Crystal & Symmetry & Case & Theory & Remark & Result \\
\hline
ZnO & P63mc & slip by 1/3[-1-123] on (11-22), between atomic planes 1.04 Å apart & PBEsol on r2SCAN geometries & not checked against measurements & unstable stacking fault energy (relaxed only along the normal) 1601 mJ/m² \\
cubic Al$_3$Sc & No. 221 & γ-line for a rigid shift of 1/2[1$\bar{1}$0] on the (111) plane, 2.43 Å between the planes across the cut, 3% out-of-plane tensile strain, constant-stress enthalpy including the work term of the normal load & LDA on r2SCAN geometries & not checked against measurements & unstable stacking fault energy (relaxed only along the normal) 816 mJ/m²; fault energy after the whole slip (relaxed only along the normal) 481 mJ/m² \\
tetragonal WSi$_2$ & No. 139 & γ-line for a rigid shift of 1/2[1$\bar{1}$1] on the (110) plane, glide-plane interlayer distance 2.29 Å, biaxially compressed by 2% parallel to the slip plane & RPBE on r2SCAN geometries & not checked against measurements & unstable stacking fault energy (also relaxed sideways) 1986 mJ/m² \\
tetragonal TiO$_2$ & No. 136 & slip on (010) with slip vector [001], d = 0.90 Å between the atomic planes on either side of the cut & PBEsol on r2SCAN geometries & not checked against measurements; the crystal is soft or unstable, so it depends on the cell's height & unstable stacking fault energy (relaxed only along the normal) 1759 mJ/m² \\
InP & F-43m & slip by 1/2[1-10] on (111), in the shuffle set, with 10×10²⁰ free holes per cm³ & HSE06 on r2SCAN geometries & not checked against measurements & unstable stacking fault energy (also relaxed sideways) 923 mJ/m² \\
orthorhombic ZrSi$_2$ & No. 63 & slip on (001) with slip vector [100], 1.83 Å gap between the atomic planes sheared past each other, b as the long axis and c as the short axis & r2SCAN & not checked against measurements & unstable stacking fault energy (also relaxed sideways) 1368 mJ/m²; fraction of the slip at the energy's maximum (also relaxed sideways) 0.36 \\
CdTe & F-43m & slip by 1/2[1-10] on (111), in the shuffle set & PBEsol on r2SCAN geometries & not checked against measurements & unstable stacking fault energy (relaxed only along the normal) 458 mJ/m² \\
BeTe & F-43m & slip by 1/2[1-10] on (111), in the glide set & LDA on r2SCAN geometries & not checked against measurements & unstable stacking fault energy (also relaxed sideways) 962 mJ/m² \\
PdGe & Pnma & slip by [100] on (010), between atomic planes 1.78 Å apart, axes b < a < c & r2SCAN & not checked against measurements & unstable stacking fault energy (relaxed only along the normal) 1227 mJ/m²; fraction of the slip at the energy's maximum (relaxed only along the normal) 0.34; greatest restoring stress (relaxed only along the normal) 11.48 GPa \\
hexagonal GaAs & No. 186 & γ-line for a rigid shift of 1/3[2$\bar{1}$$\bar{1}$0] on the (0001) plane, on the shuffle plane & PBEsol on r2SCAN geometries & not checked against measurements & unstable stacking fault energy (relaxed only along the normal) 1173 mJ/m² \\
cubic CoSi$_2$ & No. 225 & γ-line for a rigid shift of 1/2[1$\bar{1}$0] on the (111) plane, glide-plane interlayer distance 1.49 Å, biaxially compressed by 2% parallel to the slip plane & RPBE on r2SCAN geometries & not checked against measurements & unstable stacking fault energy (also relaxed sideways) 1508 mJ/m² \\
hexagonal BN & No. 186 & γ-line for a rigid shift of 1/3[1$\bar{1}$00] on the (0001) plane, slip between the closely spaced atomic planes (glide set) & PBEsol on r2SCAN geometries & not checked against measurements & unstable stacking fault energy (relaxed only along the normal) 3499 mJ/m²; fault energy after the whole slip (relaxed only along the normal) -212 mJ/m² \\